Calculated properties

With PET-OMat-S (machine-learned potential), we obtain for MgCdGe2Bi4 in I-4 a G_VRH of 10.80 GPa, an isotropic Young's modulus in the Voigt–Reuss–Hill (VRH) scheme of 29.24 GPa, a C11 of 42.17 GPa, a C12 of 31.10 GPa, a C13 of 27.76 GPa and a C33 of 42.69 GPa.
With MACE-MPA-0 (machine-learned potential), we obtain for CdSc2ZrO in P4/mmm a G_VRH of 68.23 GPa, an isotropic Young's modulus in the Voigt–Reuss–Hill (VRH) scheme of 167.4 GPa, a C11 of 168.3 GPa, a C12 of 75.99 GPa, a C13 of 61.88 GPa and a C33 of 181.3 GPa.
Calculations on BaSm2O3 in #164 with MACE-MPA-0 (machine-learned potential) yield a G_VRH of 52.37 GPa, an isotropic Young's modulus in the Voigt–Reuss–Hill (VRH) scheme of 134.5 GPa, a C11 of 181.1 GPa, a C12 of 73.06 GPa, a C13 of 70.96 GPa and a C33 of 148.8 GPa.
Calculations on CsRbV2N4 in F-43m with PBEsol+SOC yield a G_VRH of 40.76 GPa, an isotropic Young's modulus in the Voigt–Reuss–Hill (VRH) scheme of 109.1 GPa, a largest normal-mode wavenumber at the simulation cell's Brillouin-zone center of 1055 cm⁻¹, a Hill-averaged Poisson ratio of 0.338, a longitudinal sound speed in the polycrystalline material of 6.116 km/s and a speed of sound (shear waves, polycrystal) of 3.027 km/s.